Simulation summary

Q: What does DFT (PBEsol) give for monoclinic TiPd₂NiSi₄ [No. 6]?
A: The formation enthalpy is -0.53 eV per atom.

Task: estimate the PET-OMAD-S (machine-learned potential) result for orthorhombic MgCd₂Zn₂Te₅ [No. 44] (+2% biaxial strain in the (001) plane).
Answer: mean atomic volume 31.9 Å³/atom

Task: estimate the HSE06@PBE result for orthorhombic CsRbSnFI₅ [No. 44].
Answer: theoretical direct gap E_g,dir 1.438 eV

Task: estimate the MACE-MPA-0 (machine-learned potential) result for monoclinic ordered NbAs₀.₅P₀.₅ [No. 7] (+1.5% biaxial strain in the (001) plane).
Answer: strain energy E_s 7.922 meV/atom and mean in-plane stress σ_∥ (positive = tensile) 4.971 GPa

Q: What does DFT (LDA) give for Ge3Si5 [Amm2]?
A: The mean atomic volume is 20.6 Å³/atom.

Task: estimate the DFT (PBE) result for LaScO3 [P3m1].
Answer: directionally averaged hole effective mass (harmonic mean) 2.005 m₀

Task: estimate the DFT (r2SCAN) result for monoclinic MgCdW₂O₈ [No. 3] (+3.6% uniaxial strain along [001]).
Answer: unit-cell parameter a 4.803 Å, unit-cell edge length b 5.742 Å, c lattice constant 5.213 Å, crystal density 7.308 g/cm^3, average nearest-neighbor distance 1.905 Å and ⟨ε_⊥⟩ -1.167 %

Q: What does r2SCAN+rVV10 give for rhombohedral FeLa₂BiO₆ [No. 148]?
A: The net magnetization is 0.50 μB/atom.